First-principles data

According to DFT (r2SCAN), V_{La}-Hf_{La} in hexagonal lanthanum sesquioxide (P-3m1, #164) (charge 0, on the O site with 4 La at 2.37 to 2.45 Å) has a Bader charge of one O atom 1.5 Å from the defect center of -0.77 e, a Bader charge of one O atom 2.1 Å from the defect center of -1.37 e, a Bader charge of one O atom 2.5 Å from the defect center of -1.38 e, a Bader charge of one O atom 3.0 Å from the defect center of -0.77 e, a partial charge q from Bader analysis of one La atom 3.0 Å away from the defect center, the lower in signed value of 2 types there of 2.08 e and a La QTAIM charge (single atom, 3.0 Å from the defect centre, higher-valued of 2 site types there) of 2.14 e. At the ωB97M-V//r2SCAN+rVV10 level, AlMe2(OiPr) adsorbed on fluorinated rutile TiO2(110), with 5.2 terminal F and 5.2 bridging F per nm² (coverage 0.87 per nm², intact) (remark: not checked against measurements; depends on the slab's thickness; counts from the monomer, though the vapour can be largely dimers; the surface is metastable, as it has a lower form; at best metastable, as a reacted form is lower in r2SCAN+rVV10; a bond of the surface opens) shows an E_ads (negative for stable adsorption) of -1.67 eV. At the HSE06 ΔSCF level, an N atom (bonded to 1 Al at 1.88 Å and 3 Ga at 1.92 to 1.95 Å; 3.4 Å from the defect's centre; 3.9 Å into the Al0.25Ga0.75N from the interface at the metal face (0001) of Al0.25Ga0.75N) at a Ga dangling bond (backed by three N) with Si in place of the Ga (charge 0; 0.5 Å into the Al0.25Ga0.75N from the interface at the metal face (0001) of Al0.25Ga0.75N) in a stack of Al0.25Ga0.75N with SiO2 films on its polar faces (remark: atoms' shifts narrowly missed their lab check; one small model of the interface) shows a N 1s BE shift (reference: mean line position inside defect-free Al0.25Ga0.75N) of -0.10 eV. According to RPBE//rev-vdW-DF2, the dissociative step C2H2* → 2 CH* on the Si-terminated Mo3Si(110) slab precovered to 17.7 Si nm⁻² (1.35 nm² cell) (remark: the surface itself rearranges; the search may have missed a lower arrangement of the layer; the barrier may be too low, as DFT didn't follow the whole path) has an activation energy (E_a) relative to the adsorbed reactant state of 1.62 eV, an E_TS relative to the gas-phase reactant of -0.27 eV and a TS energy shift, covered minus clean surface, gas-referenced of 0.34 eV. At the r2SCAN+rVV10 level, the polar Pca2₁ phase of ZrO2 with 3.12 cat.% Ca and 6.25 cat.% Nb (stress-free, one quasi-random Zr29Nb2CaO64 cell, lowest unconstrained path found for polarization reversal in 32 formula units) (remark: not checked against measurements) shows a switching barrier E_b of 31.3 meV per formula unit. At the r2SCAN ΔSCF on HSE06 geometries level, an O atom (bonded to 2 Si at 1.57 to 1.76 Å with an angle of 133°; 2.3 Å from the defect's centre; 5.0 Å into the amorphous SiO2 from the interface) at interstitial H (charge -1; 4.7 Å into the amorphous SiO2 from the interface) in a stack of monoclinic-phase (001) HfO2 on top of a-SiO2 (remark: atoms' shifts narrowly missed their lab check; one small model of the interface) shows a change in the same atom's O 1s binding energy on introducing the defect of -2.70 eV. At the HISS level, fluorine interstitial defect in a-In-Ga-O, In/Ga = 1/1 (at a site where it rests at charge -1 as a fluoride ion, with F bonded to In at 2.18 Å, In at 2.23 Å, In at 2.28 Å, Fermi level at the conduction band minimum, against ½F2) (remark: a learned potential made the glass; not checked against measurements; one site in one model) shows a formation energy of the defect in the -1 charge state of -3.25 eV. At the r2SCAN on HSE06 geometries level, Y_{Hf}-C_{O} in monoclinic hafnium(IV) oxide (P21/c, #14) (charge +2, spin 1/2, on the O site with 3 Hf at a mean 2.08 Å, about C1 symmetry, nucleus: Y with 6 O at 2.14 to 2.29 Å and 1 C at 2.66 Å, part of the defect, 2.66 Å from the atom with the most spin) shows a Voronoi spin population of the atom of -0.001 electrons.